Relaxed structures from a DFT study of CCCHC(C)O adsorbed on Al/Cu-terminated η2-CuAl(001) (axes b < c < a)

They can include metastable forms and reference structures, such as a clean host or a free molecule. Learned potentials proposed many of the starting structures, and made any amorphous part.

A slab (Al60C5Cu55HO), relaxed in rev-vdW-DF2 with the first 80 atoms held:
122
Lattice="11.861 0 0 -5.7262 10.3872 0 0 0 27.5" pbc="T T F"
Al 3.222 1.439 6
Cu 5.719 1.651 6.026
Al -0.295 3.516 6
Cu 2.202 3.728 6.026
Al 8.048 5.594 6
Cu -1.315 5.806 6.026
Al 4.531 7.671 6
Cu 7.028 7.883 6.026
Al 1.013 9.749 6
Cu 3.511 9.961 6.026
Al 8.217 1.863 6.053
Al 4.699 3.94 6.053
Al 1.182 6.018 6.053
Al -2.335 8.095 6.053
Al 6.008 10.173 6.053
Cu 1.074 1.818 7.314
Cu 9.417 3.895 7.314
Cu 5.9 5.973 7.314
Cu 2.382 8.05 7.314
Cu -1.135 10.128 7.314
Cu 10.333 1.429 7.399
Cu 6.815 3.507 7.399
Cu 3.298 5.584 7.399
Cu -0.219 7.662 7.399
Cu -3.737 9.739 7.399
Al 5.745 1.694 8.638
Al 2.228 3.772 8.638
Al -1.29 5.849 8.638
Al 7.054 7.926 8.638
Al 3.536 10.004 8.638
Al 2.954 0.985 8.86
Al -0.563 3.063 8.86
Al 7.78 5.14 8.86
Al 4.263 7.217 8.86
Al 0.745 9.295 8.86
Al 0.163 0.276 9.083
Al 8.507 2.353 9.083
Al 4.989 4.431 9.083
Al 1.472 6.508 9.083
Al -2.046 8.586 9.083
Cu 7.436 0.541 10.321
Cu 3.919 2.618 10.321
Cu 0.401 4.696 10.321
Cu -3.116 6.773 10.321
Cu 5.227 8.851 10.321
Cu 4.834 0.152 10.406
Cu 1.317 2.229 10.406
Cu -2.201 4.307 10.406
Cu 6.143 6.384 10.406
Cu 2.625 8.462 10.406
Al 9.552 0.107 11.668
Cu 0.189 0.319 11.694
Al 2.686 0.531 11.72
Al 6.035 2.185 11.668
Cu 8.532 2.397 11.694
Al -0.832 2.608 11.72
Al 2.517 4.262 11.668
Cu 5.015 4.474 11.694
Al 7.512 4.686 11.72
Al -1 6.34 11.668
Cu 1.497 6.551 11.694
Al 3.995 6.763 11.72
Al -4.518 8.417 11.668
Cu -2.02 8.629 11.694
Al 0.477 8.841 11.72
Cu 7.404 0.486 12.982
Cu 3.886 2.564 12.982
Cu 0.369 4.641 12.982
Cu -3.148 6.718 12.982
Cu 5.195 8.796 12.982
Cu 4.802 0.097 13.067
Cu 1.284 2.175 13.067
Cu -2.233 4.252 13.067
Cu 6.111 6.33 13.067
Cu 2.593 8.407 13.067
Al 0.214 0.362 14.305
Al 8.557 2.44 14.305
Al 5.04 4.517 14.305
Al 1.523 6.595 14.305
Al -1.995 8.672 14.305
Al 5.81 1.746 14.51
Al -1.228 5.925 14.524
Al 3.589 10.096 14.526
Al 2.185 3.781 14.583
Al 7.064 7.933 14.624
Al 2.989 0.98 14.723
Al 4.256 7.279 14.681
Al 0.781 9.338 14.749
Al -0.57 3.127 14.759
Al 7.829 5.17 14.771
Cu 3.215 5.435 15.918
Cu 4.114 2.972 15.999
Cu 10.265 1.318 16.103
Cu 6.684 3.359 16.082
Cu -0.277 7.52 16.073
Cu -3.819 9.598 16.128
Cu 7.723 0.968 16.188
Cu 0.691 5.128 16.233
Cu -2.86 7.232 16.185
Cu 5.535 9.316 16.185
Al 0.626 1.08 17.149
Al 8.894 3.128 17.127
Al 1.976 7.193 17.101
Cu 4.491 7.282 17.097
Al -1.59 9.304 17.127
Cu 3.054 1.155 17.235
Al 5.529 1.323 17.291
Cu -0.448 3.27 17.294
Cu 7.714 5.367 17.261
Al -1.567 5.491 17.318
Cu 0.889 9.425 17.251
Al 3.377 9.556 17.299
Al 4.947 4.649 17.559
Al 2.181 3.558 17.678
Al 7.046 7.897 17.752
C 5.996 6.201 18.008
C 3.393 4.369 19.063
C 5.881 6.717 19.366
O 6.654 7.792 19.589
C 4.109 5.17 19.733
C 4.945 6.16 20.258
H 4.823 6.525 21.279

A slab (Al60C5Cu55HO), relaxed in rev-vdW-DF2 with the first 80 atoms held:
122
Lattice="11.861 0 0 -5.7262 10.3872 0 0 0 27.5" pbc="T T F"
Al 3.222 1.439 6
Cu 5.719 1.651 6.026
Al -0.295 3.516 6
Cu 2.202 3.728 6.026
Al 8.048 5.594 6
Cu -1.315 5.806 6.026
Al 4.531 7.671 6
Cu 7.028 7.883 6.026
Al 1.013 9.749 6
Cu 3.511 9.961 6.026
Al 8.217 1.863 6.053
Al 4.699 3.94 6.053
Al 1.182 6.018 6.053
Al -2.335 8.095 6.053
Al 6.008 10.173 6.053
Cu 1.074 1.818 7.314
Cu 9.417 3.895 7.314
Cu 5.9 5.973 7.314
Cu 2.382 8.05 7.314
Cu -1.135 10.128 7.314
Cu 10.333 1.429 7.399
Cu 6.815 3.507 7.399
Cu 3.298 5.584 7.399
Cu -0.219 7.662 7.399
Cu -3.737 9.739 7.399
Al 5.745 1.694 8.638
Al 2.228 3.772 8.638
Al -1.29 5.849 8.638
Al 7.054 7.926 8.638
Al 3.536 10.004 8.638
Al 2.954 0.985 8.86
Al -0.563 3.063 8.86
Al 7.78 5.14 8.86
Al 4.263 7.217 8.86
Al 0.745 9.295 8.86
Al 0.163 0.276 9.083
Al 8.507 2.353 9.083
Al 4.989 4.431 9.083
Al 1.472 6.508 9.083
Al -2.046 8.586 9.083
Cu 7.436 0.541 10.321
Cu 3.919 2.618 10.321
Cu 0.401 4.696 10.321
Cu -3.116 6.773 10.321
Cu 5.227 8.851 10.321
Cu 4.834 0.152 10.406
Cu 1.317 2.229 10.406
Cu -2.201 4.307 10.406
Cu 6.143 6.384 10.406
Cu 2.625 8.462 10.406
Al 9.552 0.107 11.668
Cu 0.189 0.319 11.694
Al 2.686 0.531 11.72
Al 6.035 2.185 11.668
Cu 8.532 2.397 11.694
Al -0.832 2.608 11.72
Al 2.517 4.262 11.668
Cu 5.015 4.474 11.694
Al 7.512 4.686 11.72
Al -1 6.34 11.668
Cu 1.497 6.551 11.694
Al 3.995 6.763 11.72
Al -4.518 8.417 11.668
Cu -2.02 8.629 11.694
Al 0.477 8.841 11.72
Cu 7.404 0.486 12.982
Cu 3.886 2.564 12.982
Cu 0.369 4.641 12.982
Cu -3.148 6.718 12.982
Cu 5.195 8.796 12.982
Cu 4.802 0.097 13.067
Cu 1.284 2.175 13.067
Cu -2.233 4.252 13.067
Cu 6.111 6.33 13.067
Cu 2.593 8.407 13.067
Al 0.214 0.362 14.305
Al 8.557 2.44 14.305
Al 5.04 4.517 14.305
Al 1.523 6.595 14.305
Al -1.995 8.672 14.305
Al 5.755 1.754 14.525
Al 2.267 3.858 14.503
Al -1.244 5.914 14.516
Al 7.082 8.007 14.51
Al 3.568 10.023 14.555
Al 2.939 1.031 14.729
Al -0.528 3.1 14.744
Al 4.317 7.231 14.737
Al 0.76 9.303 14.744
Al 7.811 5.184 14.757
Cu 7.628 0.9 15.953
Cu 6.692 3.358 16.034
Cu 10.205 1.284 16.051
Cu 4.13 3.016 16.068
Cu 3.249 5.415 16.082
Cu -0.32 7.497 16.088
Cu -3.838 9.587 16.067
Cu 0.655 5.117 16.15
Cu -2.896 7.179 16.174
Cu 5.457 9.292 16.189
Al 0.536 0.974 17.128
Al 1.908 7.208 17.11
Al -1.643 9.285 17.146
Cu 2.989 1.13 17.228
Cu 4.335 7.351 17.249
Cu 0.827 9.449 17.249
Cu -0.504 3.209 17.257
Al 1.993 3.377 17.282
Cu 7.798 5.34 17.302
Al -1.554 5.41 17.265
Al 6.762 7.529 17.284
Al 5.427 1.332 17.394
Al 8.95 2.828 17.471
Al 5.278 5.052 17.543
Al 3.372 9.619 17.475
C 7.312 3.61 18.084
C 7.941 0.134 18.765
C 6.237 3.24 18.922
O 5.21 4.074 19.095
C 7.087 0.925 19.244
C 6.066 1.88 19.417
H 5.277 1.715 20.157

A slab (Al60C5Cu55HO), relaxed in rev-vdW-DF2 with the first 80 atoms held:
122
Lattice="11.861 0 0 -5.7262 10.3872 0 0 0 27.5" pbc="T T F"
Al 3.222 1.439 6
Cu 5.719 1.651 6.026
Al -0.295 3.516 6
Cu 2.202 3.728 6.026
Al 8.048 5.594 6
Cu -1.315 5.806 6.026
Al 4.531 7.671 6
Cu 7.028 7.883 6.026
Al 1.013 9.749 6
Cu 3.511 9.961 6.026
Al 8.217 1.863 6.053
Al 4.699 3.94 6.053
Al 1.182 6.018 6.053
Al -2.335 8.095 6.053
Al 6.008 10.173 6.053
Cu 1.074 1.818 7.314
Cu 9.417 3.895 7.314
Cu 5.9 5.973 7.314
Cu 2.382 8.05 7.314
Cu -1.135 10.128 7.314
Cu 10.333 1.429 7.399
Cu 6.815 3.507 7.399
Cu 3.298 5.584 7.399
Cu -0.219 7.662 7.399
Cu -3.737 9.739 7.399
Al 5.745 1.694 8.638
Al 2.228 3.772 8.638
Al -1.29 5.849 8.638
Al 7.054 7.926 8.638
Al 3.536 10.004 8.638
Al 2.954 0.985 8.86
Al -0.563 3.063 8.86
Al 7.78 5.14 8.86
Al 4.263 7.217 8.86
Al 0.745 9.295 8.86
Al 0.163 0.276 9.083
Al 8.507 2.353 9.083
Al 4.989 4.431 9.083
Al 1.472 6.508 9.083
Al -2.046 8.586 9.083
Cu 7.436 0.541 10.321
Cu 3.919 2.618 10.321
Cu 0.401 4.696 10.321
Cu -3.116 6.773 10.321
Cu 5.227 8.851 10.321
Cu 4.834 0.152 10.406
Cu 1.317 2.229 10.406
Cu -2.201 4.307 10.406
Cu 6.143 6.384 10.406
Cu 2.625 8.462 10.406
Al 9.552 0.107 11.668
Cu 0.189 0.319 11.694
Al 2.686 0.531 11.72
Al 6.035 2.185 11.668
Cu 8.532 2.397 11.694
Al -0.832 2.608 11.72
Al 2.517 4.262 11.668
Cu 5.015 4.474 11.694
Al 7.512 4.686 11.72
Al -1 6.34 11.668
Cu 1.497 6.551 11.694
Al 3.995 6.763 11.72
Al -4.518 8.417 11.668
Cu -2.02 8.629 11.694
Al 0.477 8.841 11.72
Cu 7.404 0.486 12.982
Cu 3.886 2.564 12.982
Cu 0.369 4.641 12.982
Cu -3.148 6.718 12.982
Cu 5.195 8.796 12.982
Cu 4.802 0.097 13.067
Cu 1.284 2.175 13.067
Cu -2.233 4.252 13.067
Cu 6.111 6.33 13.067
Cu 2.593 8.407 13.067
Al 0.214 0.362 14.305
Al 8.557 2.44 14.305
Al 5.04 4.517 14.305
Al 1.523 6.595 14.305
Al -1.995 8.672 14.305
Al 5.777 1.768 14.527
Al 7.099 8.018 14.5
Al 3.58 10.072 14.532
Al 2.233 3.802 14.609
Al -1.274 5.849 14.605
Al -0.541 3.095 14.745
Al 7.761 5.2 14.743
Al 4.295 7.26 14.745
Al 0.774 9.347 14.682
Al 3.001 0.998 14.751
Cu -0.277 7.567 15.945
Cu 7.7 0.999 16.149
Cu 10.267 1.287 16.071
Cu 6.73 3.37 16.066
Cu 0.631 5.133 16.137
Cu 3.187 5.474 16.058
Cu -2.858 7.154 16.057
Cu -3.752 9.537 16.117
Cu 4.146 3.041 16.203
Cu 5.491 9.268 16.157
Al 0.628 0.928 17.125
Al 8.964 3.111 17.134
Al 5.389 5.13 17.124
Cu 0.835 9.454 17.127
Cu 4.335 7.362 17.248
Cu 3.073 1.063 17.277
Al 5.493 1.252 17.273
Cu -0.42 3.094 17.269
Cu 7.896 5.287 17.272
Al 6.84 7.516 17.26
Al 3.284 9.594 17.274
Al 1.813 7.163 17.448
Al -1.666 9.067 17.515
Al 2.082 3.375 17.592
Al -1.662 5.977 17.899
C -0.125 4.798 18.128
C 0.962 5.181 18.935
O 2.045 4.419 19.095
C -1.27 7.816 19.061
C 1.031 6.562 19.449
C -0.196 7.266 19.419
H 1.752 6.772 20.245

A slab (Al60C5Cu55HO), relaxed in rev-vdW-DF2 with the first 80 atoms held:
122
Lattice="11.861 0 0 -5.7262 10.3872 0 0 0 27.5" pbc="T T F"
Al 3.222 1.439 6
Cu 5.719 1.651 6.026
Al -0.295 3.516 6
Cu 2.202 3.728 6.026
Al 8.048 5.594 6
Cu -1.315 5.806 6.026
Al 4.531 7.671 6
Cu 7.028 7.883 6.026
Al 1.013 9.749 6
Cu 3.511 9.961 6.026
Al 8.217 1.863 6.053
Al 4.699 3.94 6.053
Al 1.182 6.018 6.053
Al -2.335 8.095 6.053
Al 6.008 10.173 6.053
Cu 1.074 1.818 7.314
Cu 9.417 3.895 7.314
Cu 5.9 5.973 7.314
Cu 2.382 8.05 7.314
Cu -1.135 10.128 7.314
Cu 10.333 1.429 7.399
Cu 6.815 3.507 7.399
Cu 3.298 5.584 7.399
Cu -0.219 7.662 7.399
Cu -3.737 9.739 7.399
Al 5.745 1.694 8.638
Al 2.228 3.772 8.638
Al -1.29 5.849 8.638
Al 7.054 7.926 8.638
Al 3.536 10.004 8.638
Al 2.954 0.985 8.86
Al -0.563 3.063 8.86
Al 7.78 5.14 8.86
Al 4.263 7.217 8.86
Al 0.745 9.295 8.86
Al 0.163 0.276 9.083
Al 8.507 2.353 9.083
Al 4.989 4.431 9.083
Al 1.472 6.508 9.083
Al -2.046 8.586 9.083
Cu 7.436 0.541 10.321
Cu 3.919 2.618 10.321
Cu 0.401 4.696 10.321
Cu -3.116 6.773 10.321
Cu 5.227 8.851 10.321
Cu 4.834 0.152 10.406
Cu 1.317 2.229 10.406
Cu -2.201 4.307 10.406
Cu 6.143 6.384 10.406
Cu 2.625 8.462 10.406
Al 9.552 0.107 11.668
Cu 0.189 0.319 11.694
Al 2.686 0.531 11.72
Al 6.035 2.185 11.668
Cu 8.532 2.397 11.694
Al -0.832 2.608 11.72
Al 2.517 4.262 11.668
Cu 5.015 4.474 11.694
Al 7.512 4.686 11.72
Al -1 6.34 11.668
Cu 1.497 6.551 11.694
Al 3.995 6.763 11.72
Al -4.518 8.417 11.668
Cu -2.02 8.629 11.694
Al 0.477 8.841 11.72
Cu 7.404 0.486 12.982
Cu 3.886 2.564 12.982
Cu 0.369 4.641 12.982
Cu -3.148 6.718 12.982
Cu 5.195 8.796 12.982
Cu 4.802 0.097 13.067
Cu 1.284 2.175 13.067
Cu -2.233 4.252 13.067
Cu 6.111 6.33 13.067
Cu 2.593 8.407 13.067
Al 0.214 0.362 14.305
Al 8.557 2.44 14.305
Al 5.04 4.517 14.305
Al 1.523 6.595 14.305
Al -1.995 8.672 14.305
Al 5.788 1.763 14.532
Al 2.26 3.826 14.528
Al -1.221 5.918 14.522
Al 4.229 7.193 14.627
Al 7.115 7.916 14.561
Al 3.494 10.074 14.55
Al -0.533 3.11 14.741
Al 2.99 1.054 14.768
Al 7.836 5.157 14.796
Al 0.738 9.364 14.773
Cu 5.418 9.204 15.819
Cu 10.261 1.29 16.002
Cu -3.843 9.665 16.039
Cu 6.669 3.357 16.106
Cu 3.236 5.354 16.07
Cu -2.845 7.2 16.146
Cu -0.24 7.496 16.101
Cu 7.74 0.96 16.241
Cu 4.137 2.987 16.214
Cu 0.649 5.09 16.198
Cu 4.537 7.217 16.989
Al 8.862 3.08 17.134
Al 2.058 7.226 17.099
Al -1.597 9.252 17.129
Cu 2.978 1.065 17.316
Al 5.521 1.25 17.308
Cu -0.533 3.144 17.265
Al 1.908 3.258 17.293
Al -1.59 5.433 17.303
Cu 7.68 5.362 17.297
Cu 0.98 9.409 17.288
Al 6.997 8.053 17.437
Al 3.614 9.66 17.518
Al 0.261 0.665 17.611
Al 5.159 4.726 17.708
C 6.138 6.491 18.101
C 5.33 9.782 18.853
C 5.399 6.366 19.323
O 4.888 5.148 19.534
C 5.278 8.753 19.628
C 5.098 7.504 20.155
H 4.633 7.35 21.131
